Computed values

MACE-MPA-0 (machine-learned potential) predicts that orthorhombic CdSr2Sb2 (Cmc2_1) has a ΔEf of -0.83 eV/atom. r²SCAN gives orthorhombic AgCuNi12Co2 (Cmmm) a net magnetic moment μ of 0.76 Bohr magnetons per atom. AM05 predicts that Ca2CrAs3 (P-1) has an average DOS within approximately ±0.4 eV of the Fermi level of 0.500 states/eV per atom. LAK gives trigonal Pb7Sn7Si2 (P3m1) an average DOS within approximately ±0.4 eV of the Fermi level of 0.178 states/eV per atom.